r2SCAN+rVV10 gives alpha-Hg2MoO4 [#15] (temp. 600 K) an intragranular κ_lat along the a axis (grain size 100 nm) of 1.0 W/mK, a lattice contribution to the thermal conductivity along b within one grain of size 100 nm of 0.56 W/mK and a lattice thermal conductivity along the c axis within a single 100 nm grain of 1.2 W/mK.
r2SCAN gives MgTi2O5 [#36] an O a-axis RMS displacement at 298 K of 0.092 angstrom, a b-axis RMS displacement of O at 298 K of 0.075 angstrom and a √⟨u_c²⟩ of O at 298 K of 0.074 angstrom.
r2SCAN gives ThPS [#129] a shortest P–P bond length of 2.81 angstrom and a distance between the nearest thorium and sulfur atoms of 2.93 angstrom.
r2SCAN+rVV10 predicts that KGdS2 [R-3m] (at 600 K) has a median heat-carrier speed in the most thermally conductive direction of 1.7 km/s and a median τ of heat-carrying phonons along the κ_max direction of 4.9 ps.
r2SCAN predicts that Ba3HoRu2O9 [P63/mmc] has a phonon cut-off frequency ν_max of 797 cm^-1, a mean vibrational frequency of 294 cm^-1, a T_D derived from the average phonon frequency of 564 K, a width of the largest phonon bandgap of 56 cm^-1, an E_ZPE of 54.7 meV/atom and a gravimetric heat capacity at constant volume (298 K) of 0.332 J/(g K).
r2SCAN+U gives Mn2GeO4 [Pbam] (at 600 K) an a-axis phonon thermal conductivity κ_ph of 3.8 W/mK, a κ_ph ∥ b of 3.5 W/mK and a c-axis phonon thermal conductivity k_ph of 6.1 W/mK.
HSE06+SOC gives electron carriers in SrCdBi2 [#139] a thermoelectric power (TEP) at 600 K with doping of 1e+18 per cubic centimetre of -91 μV/K, a thermoelectric power (TEP) at 600 K with doping of 1e+19 per cubic centimetre of -92 μV/K, a thermoelectric power (TEP) at 600 K with doping of 1e+20 per cubic centimetre of -97 μV/K and a thermoelectric power (TEP) at 600 K with doping of 1e+21 per cubic centimetre of -41 μV/K.
r2SCAN gives PdSi4P4 [P1] (at 300 K) an a-axis phonon thermal conductivity κ_ph of 11 W/mK, a κ_ph ∥ b of 11 W/mK and a c-axis phonon thermal conductivity k_ph of 13 W/mK.
r2SCAN gives ZnGeO3 ilmenite a √⟨u_c²⟩ of Zn at 298 K of 0.085 angstrom, a square root of the mean-square displacement (MSD) of Zn along an axis normal to c at 298 K of 0.074 angstrom, a √⟨u_c²⟩ of Ge at 298 K of 0.066 angstrom, a square root of the mean-square displacement (MSD) of Ge along an axis normal to c at 298 K of 0.056 angstrom, a √⟨u_c²⟩ of O at 298 K of 0.076 angstrom and a square root of the mean-square displacement (MSD) of O along an axis normal to c at 298 K of 0.068 angstrom.
r2SCAN gives Er6Cu16Al7 [#225] a plasma energy ħω_p of 2.3 eV, an RMS Fermi speed of 0.29 ×10⁶ m/s, a logarithmic average phonon frequency ω_log of 15 meV, a λ-weighted rms phonon frequency √⟨ω²⟩ of 19 meV, a product λ⟨ω²⟩ of electron-phonon coupling strength and mean-square phonon energy of 110 meV² and a phonon energy ħω where cumulative λ(ω) reaches λ/2 of 14 meV.
HSE06+SOC gives electrons in Ba2Cu2O5 [Pna21] (remark: The electrons are so heavy that they may hop rather than move in bands, which the calculation assumes) a thermoelectric power (TEP) at 300 K with doping of 1e+18 per cubic centimetre of -715 μV/K, a thermoelectric power (TEP) at 300 K with doping of 1e+19 per cubic centimetre of -516 μV/K, a thermoelectric power (TEP) at 300 K with doping of 1e+20 per cubic centimetre of -318 μV/K and a thermoelectric power (TEP) at 300 K with doping of 1e+21 per cubic centimetre of -125 μV/K.
r2SCAN+U and HSE06 gives Ag3CrF6 [#167] an optical permittivity ε_opt of 2.68, an ε_0 − ε_∞ of 4.38, a RI of 1.64, an optical birefringence of 0.051, a reflectance R (hν < E_g) of 0.058 and an electronic polarizability α_e of 12.4 Å³ per formula unit.